r2SCAN molecular dynamics gives one impact of a neutral 50 eV Ar atom on p(2×1)-O/Mo(110) with O at 0.5 ML in 3-fold hollow sites (incident at 55° from the normal, on a line that passes 1.28 Å from O 1.1 Å above the top and 1.56 Å from Mo at the top, slab at 0 K) (remark: one trajectory, not a mean) a kinetic energy of the remaining atoms at the end of the simulation (374 fs) of 5.68 eV, a ΔE_pot(t_end = 374 fs) of 8.98 eV and an energy dissipated by the damping representing the surrounding solid by the end of the 374 fs run of 10.58 eV.
r2SCAN meta-GGA predicts that Zn on Ti's site at the I2 stacking fault on (0001) in Ti (P63/mmc) (remark: this method probably overstates the magnetism) has a m_Zn at the fault-plane nearest site of 0.00 μ_B.